DFT results

Compound & System & Functional & Remark & ¹⁷O QCC (C_Q) [MHz] \\
\hline
amorphous InGaZnO4 & O atom (bonded to 3 In and 1 Ga; to 2 In and 1 Ga without the defect; 2.78 Å from the defect) at interstitial H (charge -1; as H on metal; nearest metals Zn at 1.8 Å, In at 2.0 Å, Ga at 2.8 Å, Ga at 3.1 Å and In at 3.2 Å) & LAK on r2SCAN geometries & such values missed their lab check; a learned potential made the glass; usually not the lowest form at this charge & -3.73 \\